Calculated properties

According to r²SCAN ΔSCF, an O atom (of a hydroxyl; neighbours In at 2.17 Å (which has 5 O), Zn at 2.25 Å (5 O), In at 2.37 Å (5 O); H at 0.973 Å; 0.97 Å from the defect) at an O vacancy holding two H (charge +2; as one H on metal and a hydroxyl; the missing O was bonded to 1 In and 2 Zn; nearest metals Zn at 1.9 Å, Zn at 2.0 Å, In at 2.2 Å, Zn at 2.7 Å and Zn at 3.1 Å) in amorphous In-Ga-Zn oxide (In:Ga:Zn = 5:1:6) (remark: a learned potential made the glass; without the cell's charged background, about 0.2 eV higher per unit of positive charge) has a ΔBE(O 1s) relative to the O mean in the defect-free film of 1.31 eV. According to DFT (PBEsol), wurtzite AlN doped with O (6.25% of anion sites), charge-compensated by cation vacancies (2.08% of cation sites) ((0001) film at +2% biaxial strain, Al47N45O3 cell, lowest unconstrained path found for polarization reversal in 48 formula units) (remark: not checked against measurements) has an energy barrier for polarization reversal of 72.3 meV per formula unit. According to rev-vdW-DF2, an ordered monolayer of C6H6O (R-OH → RO* + H*, R = phenyl, H* on a surface anion) on bare tetragonal SrTiO3(001), SrO-ended (3.3 molecules per nm², 1 per cell) (remark: this kind of calculation missed its lab check) has a monolayer thickness (top atom of the uncoated surface to top atom of the molecules, excluding H) of 4.5 Å. At the HSE06 hybrid DFT level, the Ti_{Mg}-N_{O} associate in cubic MgO (magnesium monoxide) (#225) (charge -1, spin 1, about C2 symmetry, nucleus: O with 6 Mg at 2.09 to 2.12 Å, 4.71 Å from the atom with the most spin, mean of 4 alike) shows an isotropic ¹⁷O hyperfine constant A_iso of -0.40 MHz, an anisotropic ¹⁷O hyperfine coupling constant b (A∥ = a + 2b) of -0.12 MHz, a ¹⁷O quadrupolar coupling constant C_Q of 0.12 MHz and a Voronoi spin population of the atom of 0.001 electrons. At the transition-state theory on RPBE//r²SCAN+rVV10 level, the reaction O-H* + O-Sn(NMe2)3* → (O)2Sn(NMe2)2* + HNMe2 (later ligand exchange; following O-H* + Sn(NMe2)4 → O-Sn(NMe2)3* + HNMe2; the grafted Sn is bonded to two O of the surface) on hydroxylated monoclinic HfO2(-111) with 2.3 terminal and 2.3 bridging OH/nm² (periodic surface cell, 1.31 nm²) (remark: r2SCAN+rVV10 missed its lab check on barriers) shows a log10 of the rate constant in s⁻¹ at 100 °C of -1.8, a log10 of the rate constant in s⁻¹ at 200 °C of 1.2, a log10 of the rate constant in s⁻¹ at 300 °C of 3.2 and a log10 of the rate constant in s⁻¹ at 400 °C of 4.5. According to HSE06 on r²SCAN geometries, an O atom (bonded to 3 Ga; 2.62 Å from the defect) at an O vacancy holding one H (charge +1; as H on metal; the missing O was bonded to 3 Ga; nearest metals Ga at 1.9 Å, Ga at 2.1 Å, Ga at 2.1 Å, Ga at 3.0 Å and Ga at 3.2 Å) in Ga2O3 in the amorphous state (remark: such values missed their lab check; a learned potential made the glass) has a ¹⁷O NMR quadrupolar coupling parameter C_Q of 5.52 MHz. According to HSE06 ΔSCF on r²SCAN+rVV10 geometries, a Hf atom (in C11H24HfN3; bonded to 3 N and 5 C, and to O of the surface) of reacted HfCp(NMe2)3 (turned into C11H24HfN3 (with H from the slab, on O)) on Si3N4(0001) (β phase, OH: 6.0 nm⁻², NH: 6.0 nm⁻²) (adsorbed at a surface density of 0.67 × 10¹⁴ per cm²) (remark: its lab check passed, but had no case like this; the surface is metastable, as it has a lower form; its calibration, in a metal, may not carry over; other products may be lower; less sure for a transition metal in a compound) has a Hf 4f7/2 binding energy (referenced to the vacuum level of the adsorbate-free surface, calibrated to one measured line) of 21.09 eV. At the transition-state theory with Eckart tunneling on PW6B95-D3(BJ)//ωB97X-D3(BJ) level, the gas-phase silylation MoH2Cp2 + Si2Cl6 → MoH(SiCl3)Cp2 + SiHCl3 (remark: not checked against measurements; part of the path wasn't followed, so the barrier may be higher) shows a log10 rate constant (cm3 molecule-1 s-1, 100 °C, high-P limit) of -25.1, a log10 rate constant (cm3 molecule-1 s-1, 200 °C, high-P limit) of -23.2, a log10 rate constant (cm3 molecule-1 s-1, 300 °C, high-P limit) of -21.9 and a log10 rate constant (cm3 molecule-1 s-1, 400 °C, high-P limit) of -21.0. According to harmonic transition-state theory on optB88-vdW//rev-vdW-DF2, the reaction Rh(hfac)(CO)2* → Rh(CO)2* + hfac* on Rh(211) precovered with 5.6 NH per nm² (1.78 nm² cell, hfac: hexafluoroacetylacetonate) (remark: the same calculation in rev-vdW-DF2 missed its lab check on clean surfaces' barriers; a lower path may have been missed; may be too fast, as any rise to the separated fragments isn't counted; DFT didn't follow the whole path) has a lg(k_fwd/s⁻¹) at 200 °C of 6.4, a lg(k_fwd/s⁻¹) at 300 °C of 7.7, a lg(k_fwd/s⁻¹) at 400 °C of 8.6 and a log10 γ (reaction probability per gas-phase collision with the surface, no blocking by the layer, 300 °C) of 0.0. At the r²SCAN on r²SCAN+rVV10 geometries level, 2H-WS2 (P63/mmc) containing 2.3×10²¹ cm⁻³ substitutional Te_S defects (6.25% of S sites) (layered bulk, periodic dopants (q = 0), undoped r2SCAN+rVV10 cell, w/o SOC) (remark: not checked against measurements) shows a number of delocalized host-band carriers per dopant atom of 0.00. At the r²SCAN+rVV10 level, the reaction Si-H + CH3OH → Si-OCH3 + H2 of one molecule with one Si-H bond in amorphous Si40C44H60 (SiC:H, [H] = 42 at.%) (at one 1.48 Å bond picked as typical, with the attacked Si bonded to 1 H and 3 C, and the leaving H to 1 Si, at the transition state) (remark: the glass is a bond-switching model) shows a Bader effective charge of the Si being attacked of 2.76 e, a Bader charge on the leaving H atom of -0.46 e, a q_Bader(O of the molecule) of -1.30 e and a Bader charge on the transferred H atom of 0.38 e. According to CCSD(T)//ωB97X-D3(BJ), the gas-phase dissociative electron attachment e⁻ + B(CH2Ph)Cl2 → BCl2 + CH2Ph⁻ (remark: not checked against measurements) has a minimum energy thermochemically required for the reaction at 0 K of 3.07 eV. According to HISS, Mn_{Al} in w-aluminium nitride (overall spin moment 2 μB when the defect charge is +2, 3 μB when it is +1) has a mass-weighted structural difference ΔQ = (Σ m_i ΔR_i²)^½ between charge states +2 and +1 of 1.12 amu^½ Å and a largest atomic displacement between the +2 and +1 charge states of 0.15 Å. At the rev-vdW-DF2 level, AlHBr adsorbed on Al-terminated D023-ZrAl3(110) (remark: this method missed its lab check) shows a formation energy from bulk Al and gaseous HBr of -1.91 eV. At the rev-vdW-DF2 level, the dissociation of adsorbed CH3OH to adsorbed CH3 and OH on the Mo(110) surface with CO preadsorbed at a coverage of 7.1 nm⁻² (cell cross-section 1.12 nm^2) (remark: not checked against measurements) shows an energy change of the surface reaction, each species adsorbed on its own of -1.35 eV. At the PBEsol on r²SCAN geometries level, Ag impurity in tetragonal IrO2 (iridium(IV) oxide) (#136) (chemical potentials bounded by the elemental phases or spontaneous vacancy formation, competing compounds not considered) (remark: not checked against measurements; this route is in doubt) shows an equilibrium activation energy for diffusion by the interstitial mechanism, relative to its most stable site (Ir-rich limit) of 3.21 eV and an equilibrium activation energy for diffusion by the interstitial mechanism, relative to its most stable site (O-rich limit) of 5.86 eV. According to r2SCAN meta-GGA, the B_{Si}-B_{C} associate in 4H-carborundum (4H polytype, charge 0, Cs symmetry, local vibrational mode: the 2nd highest of 2, mostly of atoms other than the defect's B and B, in a phonon gap) (remark: its lab check passed, but had no case like this) has a harmonic frequency ω of 669 cm^-1 and a harmonic LVM frequency with the defect's B pair as ¹⁰B–¹⁰B instead of ¹¹B–¹¹B of 671 cm^-1. At the r²SCAN+rVV10 level, the reaction SnCl4(g) + H* → SnCl3* + HCl(g) (exchange with a surface group; the two bonds swap partners) at a surface Ge atom on hydrogen-terminated Ge(001)-2×1 surface (periodic surface cell, 2.56 nm²) shows a ΔZPE_ads before reaction of 0.01 eV and a change in the reaction energy on including ZPE, for separated reactants going to separated products of -0.04 eV. At the RPBE + transition-state theory with a kT/h prefactor level, a Ge dangling bond (backed by two Ge and one Si) near the interface of SiO2 on relaxed Si0.25Ge0.75(001) (0.5 Å into the Si0.25Ge0.75 from interface 2, total charge 0, reaction: Ge-H → H in one of that atom's back bonds) (remark: one path at one site in one model; the same calculation in HSE06 missed its lab check) shows a log10(k_f/s⁻¹) with zero-point energy correction at 125 °C of -2.1 and a log10(k_f/s⁻¹) with zero-point energy correction at 400 °C of 4.3. According to CCSD(T)//ωB97X-D3(BJ), the gas-phase dissociative electron attachment e⁻ + SiPhCl3 → SiPhCl2 + Cl⁻ (remark: not checked against measurements) has a minimum energy thermochemically required for the reaction at 0 K of 1.22 eV. At the ωB97X-D3(BJ) level, the reactant complex of the gas-phase protolysis Al(CH3CH(CH3)O)(CH3)2 + CH3SH → Al(CH3CH(CH3)O)(CH3S)(CH3) + CH4 (singlet state) shows an aluminum–carbon distance for the bond that the reaction cleaves of 1.96 Å, a bond order (Mayer) of the Al–C bond broken on going from reactants to products of 1.08, a hydrogen–sulfur distance for the bond that the reaction cleaves of 1.34 Å, a bond order (Mayer) of the H–S bond broken on going from reactants to products of 0.95, a separation of the aluminum and sulfur atoms between which the reaction forms a bond of 2.52 Å and a Mayer bond order (MBO) of the Al–S bond created during the reaction of 0.43. At the DD-PBE0 on HSE06 geometries level, Cr_{Ge} in rutile germanium(IV) oxide (#136) (charge +1, spin 1/2, about D2h symmetry, nucleus: Ge with 6 O at 1.86 to 1.90 Å, 2.89 Å from the atom with the most spin, mean of 2 alike) shows a nuclear quadrupole coupling constant C_Q of ⁷³Ge of 14.6 MHz and a Voronoi spin population of the atom of 0.011 electrons. At the PBEsol on HSE06 geometries level, Si_{P} in zinc-blende indium monophosphide (charge 0, spin 1/2, about Cs symmetry, nucleus: In with 3 P at 2.54 to 2.56 Å and 1 Si at 2.65 Å, 2.65 Å from the atom with the most spin) (remark: sensitive to the k-mesh) shows a Voronoi spin population of the atom of 0.050 electrons. At the HSE06 on r²SCAN geometries level, the metal with the most spin at an O vacancy (charge +1) in amorphous ternary oxide containing indium and gallium in a mole ratio of 2 to 1 (remark: not checked against measurements; a learned potential made the glass; this method's Ga and In couplings were 30 to 70% too small in two measured radicals; the isotropic part lacks core polarization; such forms are almost never the stable ones; most sites may ionize in a larger cell; some sites aren't minima in HSE06) shows an a_iso(¹¹⁵In), mean of 10 In sites of 2596 MHz, a Fermi-contact term of the ¹¹⁵In hyperfine interaction (lowest value among 10 sites where that atom is In) of 1541 MHz, an isotropic ¹¹⁵In HFCC (maximum over 10 sites with In as that atom) of 4386 MHz, a 1σ spread of ¹¹⁵In A_iso over 10 sites where that metal is In of 944 MHz, an isotropic part of the ¹¹⁵In hyperfine tensor, mean for the 6 sites bonded to 4 O of 2686 MHz and an isotropic part of the ¹¹⁵In hyperfine tensor, mean for the 3 sites bonded to 5 O of 2247 MHz.